## amorphous InGaZnO4, O atom (bonded to 2 In, 1 Ga and 1 Zn; 3.16 Å from the defect) at an O vacancy (charge +2; the missing O was bonded to 2 In, 1 Ga and 1 Zn; nearest metals Ga at 2.1 Å, In at 2.4 Å, Zn at 2.6 Å, In at 2.8 Å and Zn at 3.2 Å)
LAK on r²SCAN geometries results
remark: such values missed their lab check; a learned potential made the glass; includes a lasting rearrangement of the glass
¹⁷O quadrupolar coupling constant C_Q: 2.27 MHz

## amorphous phase of In-Ga-Zn-O with 4:2:3 cation stoichiometry, O atom (bonded to 2 In and 2 Zn; 3.74 Å from the defect) at an O vacancy holding two H (charge +2; as one H on metal and a hydroxyl; the missing O was bonded to 2 In and 2 Ga; nearest metals Ga at 1.8 Å, Ga at 2.2 Å, In at 2.4 Å, In at 2.5 Å and Zn at 3.5 Å)
LAK on r²SCAN geometries results
remark: such values missed their lab check; a learned potential made the glass
¹⁷O quadrupolar coupling constant C_Q: 2.92 MHz